When one additional F atom incorporated in an amorphous TaN matrix (in one cell, at the highest saddle of the easiest endless path, with nearby atoms Ta 2.10, Ta 2.10, Ta 2.20, Ta 2.32 Å away, without zero-point energy) is calculated with DFT (r2SCAN) (remark: not checked against measurements; a most stable site has a host atom moved to another place, and a lower one may have been missed; an unconverged hop may be higher; for H in metallic glasses such barriers are mostly above the measured ones; a learned potential made the glass), the activation energy for diffusion is 3.24 eV.

We ran DFT (r2SCAN) on one additional O atom incorporated in an amorphous W₄N matrix (single cell, highest saddle point on the lowest-barrier percolation path, W neighbors at 1.91, 1.99 and 2.04 Å, no ZPE correction) (remark: not checked against measurements; a most stable site has a host atom moved to another place, and a lower one may have been missed; for H in metallic glasses such barriers are mostly above the measured ones; a learned potential made the glass) and found that its activation energy for diffusion is 2.47 eV.